Calculations on a surface Ir atom (bonded to 9 Ir, and to C of the adsorbate; 0.1 Å above the adsorbate-free surface's top heavy atom; one of 2 alike) beside intact adsorbed benzene on bare Ir(111) surface (coverage 0.98 per nm²) with r2SCAN ΔSCF on r2SCAN+rVV10 geometries (remark: its lab check passed, but had no case like this) yield an Ir 4f7/2 core-electron binding energy (CEBE) from E_F on a scale anchored to one measured line of 60.41 eV, an Ir 4f7/2 CLS relative to the substrate component of -0.40 eV, an Ir 4f7/2 initial-state shift vs. the substrate line of -0.50 eV and a screening component of the substrate-referenced iridium 4f7/2 binding-energy shift of 0.10 eV.